Simulation summary

Calculations on a cerium substitutional on gallium (Ce_Ga) in wurtzite GaN (P63mc, no. 186) (defects of charge +1 at 1 × 10²⁰ cm⁻³, no scattering by free electrons or holes) with r2SCAN + T-matrix and Boltzmann transport (remark: this method missed its lab check on dopants that give free carriers; the defect's scattering is probably a little low) yield a κ_lat perpendicular to c at room temperature of 89.4 W m⁻¹ K⁻¹ and a κ_L ∥ c at room temperature of 86.7 W m⁻¹ K⁻¹.
With PBEsol (partly with r2SCAN force constants) + T-matrix and Boltzmann transport, we obtain for a carbon interstitial (C_i) in β-Si3N4 (-2 charge state, excluding phonon scattering by free carriers, isotropic average) (remark: the same calculation in r2SCAN missed its lab check on dopants that give free carriers; the defect's scattering is probably a little low; this method makes the pure crystal's conductivity far too high) a lattice thermal conductivity at room temperature for a defect concentration of 1 × 10¹⁷ cm⁻³ of 163 W m⁻¹ K⁻¹, a lattice component of the thermal conductivity at room temperature with 1 × 10¹⁸ defects per cm³ of 160 W m⁻¹ K⁻¹, a κ_ph (T = 300 K, n_def = 1 × 10¹⁹ cm⁻³) of 139 W m⁻¹ K⁻¹ and a k_ph (300 K, defect conc. 1e20 cm⁻³) of 73.7 W m⁻¹ K⁻¹.
Calculations on interstitial Mg in rutile SnO2 (P42/mnm) (charge +2, no free-carrier scattering, 1e20 defects/cm³, averaged over directions) with HSE06 (partly with r2SCAN force constants) + T-matrix and Boltzmann transport (remark: the same calculation in r2SCAN missed its lab check on dopants that give free carriers; the defect's scattering is probably a little low) yield a lattice thermal conductivity at room temperature with a boundary scattering length of 20 nm of 9.52 W m⁻¹ K⁻¹, a lattice thermal conductivity at room temperature with a boundary scattering length of 100 nm of 16.2 W m⁻¹ K⁻¹ and a lattice thermal conductivity at room temperature with a boundary scattering length of 1000 nm of 24.9 W m⁻¹ K⁻¹.
Calculations on a carbon substitutional on oxygen (C_O) in beta-Ga2O3 (threefold O site with two tetrahedral Ga neighbors, charge -1, 1 unpaired electron(s), no free-carrier scattering, 1×10²⁰ cm⁻³, direction-averaged) with r2SCAN + T-matrix and Boltzmann transport (remark: this method missed its lab check on dopants that give free carriers; the defect's scattering is probably a little low; leaves out scattering by the defect's spin or reorientation) yield a lattice thermal conductivity at room temperature with defect scattering from force-constant changes only of 17.7 W m⁻¹ K⁻¹.
Calculations on Co on In's site in ZnInGaO4 (R3m) (ordered model, neutral, 1e20 defects/cm³) with PBEsol (partly with r2SCAN force constants) + T-matrix and Boltzmann transport (remark: the same calculation in r2SCAN missed its lab check; the real, disordered material conducts heat much less well) yield a κ_L ∥ c at room temperature of 15.9 W m⁻¹ K⁻¹.
Calculations on a lithium substitutional on indium (Li_In) in c-In2O3 (C2-symmetry In site, charge +1, N↑ − N↓ = 1, free carriers not scattering phonons, 1e20 cm⁻³ defects) with r2SCAN + T-matrix and Boltzmann transport (remark: this method missed its lab check on dopants that give free carriers; the defect's scattering is probably a little low; leaves out scattering by the defect's spin or reorientation; rough, as an atom is too loosely held to be harmonic) yield a lattice thermal conductivity at room temperature with defect scattering from force-constant changes only of 8.95 W m⁻¹ K⁻¹.
With PBEsol (partly with r2SCAN force constants) + T-matrix and Boltzmann transport, we obtain for an antimony substitutional on tellurium (Sb_Te) in sphalerite ZnTe (defects of charge -1 at 1 × 10²⁰ cm⁻³, no scattering by free electrons or holes) (remark: the same calculation in r2SCAN missed its lab check on dopants that give free carriers; the defect's scattering is probably a little low; the change in the bonds probably reaches beyond the atoms calculated) a lattice thermal conductivity at room temperature with defect scattering from force-constant changes only of 20.3 W m⁻¹ K⁻¹.
Calculations on a tungsten substitutional on aluminum (W_Al) in w-AlN (q = +2, spin 1/2, defects at 1×10²⁶ m⁻³, phonon-electron scattering omitted, mean over crystal directions) with r2SCAN + T-matrix and Boltzmann transport (remark: this method missed its lab check on dopants that give free carriers; the defect's scattering is probably a little low; leaves out scattering by the defect's spin or reorientation; the force constants are rough) yield a lattice thermal conductivity at room temperature with a boundary scattering length of 20 nm of 26.2 W m⁻¹ K⁻¹, a lattice thermal conductivity at room temperature with a boundary scattering length of 100 nm of 48.5 W m⁻¹ K⁻¹ and a lattice thermal conductivity at room temperature with a boundary scattering length of 1000 nm of 65.8 W m⁻¹ K⁻¹.
Calculations on Fe on Si's site in 3C-SiC (F-43m) (charge +2, 2 unpaired electrons, no free-carrier scattering) with HSE06 (partly with r2SCAN force constants) + T-matrix and Boltzmann transport (remark: the same calculation in r2SCAN missed its lab check on dopants that give free carriers; the defect's scattering is probably a little low; leaves out scattering by the defect's spin or reorientation; may not be converged in the phonon mesh; from a small supercell, whose images affect the defect strongly) yield a lattice thermal conductivity at room temperature for a defect concentration of 1 × 10¹⁷ cm⁻³ of 540 W m⁻¹ K⁻¹, a lattice component of the thermal conductivity at room temperature with 1 × 10¹⁸ defects per cm³ of 526 W m⁻¹ K⁻¹, a κ_ph (T = 300 K, n_def = 1 × 10¹⁹ cm⁻³) of 445 W m⁻¹ K⁻¹, a k_ph (300 K, defect conc. 1e20 cm⁻³) of 256 W m⁻¹ K⁻¹ and a lattice thermal conductivity (LTC) with 1 × 10^21 defects/cm^3 at room temperature of 110 W m⁻¹ K⁻¹.
Calculations on a zirconium substitutional on magnesium (Zr_Mg) in rocksalt MgO (charge state +1, 1 unpaired electron, free-carrier scattering neglected, defect concentration 1 × 10²⁰ cm⁻³) with PBEsol (partly with r2SCAN force constants) + T-matrix and Boltzmann transport (remark: the same calculation in r2SCAN missed its lab check on dopants that give free carriers; the defect's scattering is probably a little low; leaves out scattering by the defect's spin or reorientation; sensitive to a small gap between the defect's levels) yield a lattice thermal conductivity at room temperature with defect scattering from force-constant changes only of 43.8 W m⁻¹ K⁻¹.
Calculations on a zirconium substitutional on gallium (Zr_Ga) in zincblende GaAs (F-43m, no. 216) (neutral charge state, 1 unpaired electron, defect concentration 1 × 10²⁰ cm⁻³) with r2SCAN + T-matrix and Boltzmann transport (remark: this method missed its lab check; leaves out scattering by the defect's spin or reorientation) yield a lattice thermal conductivity at room temperature with defect scattering from the mass difference only of 40.6 W m⁻¹ K⁻¹ and a lattice thermal conductivity at room temperature with defect scattering from force-constant changes only of 16.2 W m⁻¹ K⁻¹.
With HSE06 (partly with r2SCAN force constants) + T-matrix and Boltzmann transport, we obtain for interstitial Fe in alpha-Al2O3 (R-3c) (neutral, 2 unpaired electrons, 1e20 defects/cm³) (remark: the same calculation in r2SCAN missed its lab check; leaves out scattering by the defect's spin or reorientation; may not be converged in the phonon mesh) a κ_lat perpendicular to c at room temperature of 24.7 W m⁻¹ K⁻¹ and a κ_L ∥ c at room temperature of 27.0 W m⁻¹ K⁻¹.
Calculations on Cr on Ge's site in zinc-blende GeSi (F-43m) (ordered model, charge -1, 3 unpaired electrons, no free-carrier scattering, 1e20 defects/cm³) with HSE06 (partly with r2SCAN force constants) + T-matrix and Boltzmann transport (remark: the same calculation in r2SCAN missed its lab check on dopants that give free carriers; leaves out scattering by the defect's spin or reorientation; rough, as its electronic state depends on the k-points; the real, disordered material conducts heat much less well; rough, as an atom is too loosely held to be harmonic) yield a lattice thermal conductivity at room temperature with defect scattering from the mass difference only of 118 W m⁻¹ K⁻¹ and a lattice thermal conductivity at room temperature with defect scattering from force-constant changes only of 23.7 W m⁻¹ K⁻¹.
Calculations on a molybdenum substitutional on zinc (Mo_Zn) in wurtzite ZnO (P63mc, no. 186) (charge state +3, 1 unpaired electron, free-carrier scattering neglected, defect concentration 1 × 10²⁰ cm⁻³) with r2SCAN + T-matrix and Boltzmann transport (remark: this method missed its lab check on dopants that give free carriers; the defect's scattering is probably a little low; leaves out scattering by the defect's spin or reorientation) yield a κ_lat perpendicular to c at room temperature of 22.6 W m⁻¹ K⁻¹ and a κ_L ∥ c at room temperature of 21.4 W m⁻¹ K⁻¹.
With r2SCAN + T-matrix and Boltzmann transport, we obtain for an iron interstitial (Fe_i) in BN (F-43m, no. 216) (net charge: +1, unpaired electrons: 1, free-carrier scattering omitted) (remark: this method missed its lab check on dopants that give free carriers; the defect's scattering is probably a little low; leaves out scattering by the defect's spin or reorientation; rough, as an atom is too loosely held to be harmonic) a lattice thermal conductivity at room temperature for a defect concentration of 1 × 10¹⁷ cm⁻³ of 805 W m⁻¹ K⁻¹, a lattice component of the thermal conductivity at room temperature with 1 × 10¹⁸ defects per cm³ of 735 W m⁻¹ K⁻¹, a κ_ph (T = 300 K, n_def = 1 × 10¹⁹ cm⁻³) of 474 W m⁻¹ K⁻¹ and a k_ph (300 K, defect conc. 1e20 cm⁻³) of 146 W m⁻¹ K⁻¹.
Calculations on a chromium substitutional on aluminum (Cr_Al) in zincblende AlAs (F-43m, no. 216) (q = -1, 4 unpaired spins, without phonon-carrier scattering) with PBEsol (partly with r2SCAN force constants) + T-matrix and Boltzmann transport (remark: the same calculation in r2SCAN missed its lab check on dopants that give free carriers; the defect's scattering is probably a little low; leaves out scattering by the defect's spin or reorientation; from a small supercell, whose images affect the defect strongly; sensitive to a small gap between the defect's levels) yield a lattice thermal conductivity at room temperature for a defect concentration of 1 × 10¹⁷ cm⁻³ of 69.7 W m⁻¹ K⁻¹, a lattice component of the thermal conductivity at room temperature with 1 × 10¹⁸ defects per cm³ of 64.2 W m⁻¹ K⁻¹, a κ_ph (T = 300 K, n_def = 1 × 10¹⁹ cm⁻³) of 45.4 W m⁻¹ K⁻¹, a k_ph (300 K, defect conc. 1e20 cm⁻³) of 20.0 W m⁻¹ K⁻¹ and a lattice thermal conductivity (LTC) with 1 × 10^21 defects/cm^3 at room temperature of 5.94 W m⁻¹ K⁻¹.
With PBEsol (partly with r2SCAN force constants) + T-matrix and Boltzmann transport, we obtain for Na on Ge's site in diamond-cubic Ge (Fd-3m) (charge -3, Na relaxed off the site, like an interstitial beside a vacancy, no free-carrier scattering, 1e20 defects/cm³) (remark: the same calculation in r2SCAN missed its lab check on dopants that give free carriers; from a small supercell, whose images affect the defect strongly; the host's gap nearly or wholly closes in this functional; rough, as an atom is too loosely held to be harmonic; sensitive to a small gap between the defect's levels) a lattice thermal conductivity at room temperature with defect scattering from the mass difference only of 45.3 W m⁻¹ K⁻¹ and a lattice thermal conductivity at room temperature with defect scattering from force-constant changes only of 19.2 W m⁻¹ K⁻¹.